Calculated properties

MACE-MPA-0+D3(BJ) (machine-learned potential) run on CsLiCl2 (P4/nmm) finished: E_f = -2.12 eV per atom
r²SCAN+D4 run on rhombohedral Cd7S3SeTe3 (R3m, #160) (remark: doubtful: it includes the strain energy of another functional's geometry) finished: E_f = -0.66 eV per atom
PBEsol+D3(BJ) run on InGaAlAs3 (P3m1) finished: E_f = -0.23 eV per atom
MACE-MPA-0+D3(BJ) (machine-learned potential) run on hexagonal BaZnOSe (P6_3mc, #186) finished: E_f = -1.86 eV per atom
PBEsol+SOC run on tetragonal Ti3Nb2Pd (P4/mmm, #123) (remark: doubtful: it includes the strain energy of another functional's geometry) finished: E_f = -0.20 eV per atom
LDA run on tetragonal Fe2Pd3Au (P4/mmm, #123) finished: E_f = -0.02 eV per atom
r2SCAN run on monoclinic Ti2VMoC4 (P2/m, #10) finished: E_f = -0.70 eV per atom
r²SCAN+D3(BJ)-ATM run on triclinic CdAlGaSe3Te (P1, #1) (remark: doubtful: it includes the strain energy of another functional's geometry) finished: E_f = -0.75 eV per atom
PET-MAD-S 1.6 (machine-learned potential) run on cubic Au3NbSe4 (P-43m, #215) finished: E_f = -0.40 eV per atom
LAK run on Al6N5P (P31m) finished: E_f = -1.32 eV per atom
HSE06+D3(BJ) run on monoclinic AlSiS3 (C2/m, #12) finished: E_f = -0.91 eV per atom
r2SCAN run on monoclinic Ba2Ca2Au4AsP3 (Cm, #8) finished: E_f = -1.03 eV per atom
AM05 run on NiCu2Sn2 (P-6m2) finished: E_f = -0.15 eV per atom
PBEsol run on cubic CaZrF6 (Fm-3m, #225) finished: E_f = -3.85 eV per atom
HSE06 run on tetragonal Y3Pt2Zn (P4/mmm, #123) finished: E_f = -1.04 eV per atom
rVV10 run on hexagonal HgSnS2 (P6_3mc, #186) finished: E_f = -0.29 eV per atom
HSE06 run on hexagonal Sr2ZnAgP2 (P-6m2, #187) (remark: doubtful: it includes the strain energy of another functional's geometry) finished: E_f = -0.72 eV per atom
r²SCAN-L run on HfPdCuSi2 (I-4m2) finished: E_f = -0.49 eV per atom
r²SCAN+SOC run on monoclinic HfTi5Mo2Ga4 (C2/m, #12) finished: E_f = -0.46 eV per atom
vdW-DF-C09 run on Ba3Mg3AsP2H3 (R3) finished: E_f = -0.96 eV per atom
vdW-DF3-opt2 run on In3GaAlN5 (R3m) finished: E_f = -0.36 eV per atom
AM05 run on tetragonal TiRh2Ga (P4/mmm, #123) finished: E_f = -0.76 eV per atom
PBEsol run on Ag8Ga (I4/mmm) finished: E_f = -0.02 eV per atom
BLYP run on cubic BaF2 (Fm-3m), started as fluorite finished: E_f = -4.06 eV per atom; vs experiment: formation enthalpy -287 kcal/mol, or -4.149 eV/atom (fluorite type, 298 K)